| Formula | Space group | System | Method | Remark | Surface energy σ [J/m²] |
|---|---|---|---|---|---|
| V2P(120) slab | Amm2 | - | r²SCAN | - | 2.3 |
| zinc-blende BAs(210) slab | - | - | r2SCAN+rVV10 | may be polar | 2.0 |
| BiHg3Se4Br(0001) slab | P6_3mc | same orientation, cut at a different position | r2SCAN+rVV10 | may be polar | 0.3 |
| Ba2Fe3IrAs4(131) slab | C222 | without spin polarization | GGA-PBEsol | - | 1.1 |
| Co3Ga4(210) slab | P4/mmm | - | r²SCAN | - | 1.7 |
| SrAg2Se2 | I41/amd | (001) surface | r²SCAN | - | 0.4 |
| ZrTiVMn3 | P-3m1 | (01-11) surface | r²SCAN | - | 2.1 |
| V2Se | P4/nmm | (001) surface | r2SCAN+rVV10 | - | 0.3 |